DFT results

formula; space group; system; functional; result
Nb2AuCuSi4; P-4m2; on the lattice of Zr2AuCuSi4; DFT (PBEsol); "mean nearest-neighbour distance 2.633 Å; mean distance d_avg of the 12 nearest atoms from the Nb site 2.886 Å"
W6Mo4Ni5; P42/mnm; -; DFT (PBE); volume 14.2 Å³/atom
Cd2HgS2Se; P3m1; -; DFT (PBEsol); "lattice constant a 4.192 Å; c-axis length 10.27 Å; crystal density 6.043 g/cm³; mean nearest-neighbour distance 2.545 Å; shortest S nearest-neighbour distance 2.514 Å; maximum first-shell bond length around sulfur 2.560 Å"
Ge2STe; Cm; uniaxial strain ∥ [100]: -1.2%; DFT (PBE); "b-axis lattice constant 4.039 Å; c-axis length 6.912 Å; crystal density 5.146 g/cm³; mean nearest-neighbour distance 2.602 Å; shortest Ge nearest-neighbour distance 2.498 Å; average transverse strain 0.191 %"
Mg2SiO4; Fd-3m; -; DFT (PBE); electron band mass 0.39 m_e
Ba2ZrTiO6; Pmm2; -2.25% biaxial strain in the (001) plane; DFT (PBE); "maximum first-shell bond length around oxygen 2.291 Å; ε_zz (z normal to the (001) plane) 2.780 %"
wurtzite indium nitride; P63mc; biaxially strained by +0.5% in the (11-20) plane; SevenNet-l3i5+D3(BJ) (machine-learned potential); frequency of the lowest Γ-point optical mode (negative values denote imaginary frequencies) 84.27 cm⁻¹
ThSbSe; P4/nmm; -; SevenNet-0 (machine-learned potential); frequency of the lowest Γ-point optical mode (negative values denote imaginary frequencies) 39.72 cm⁻¹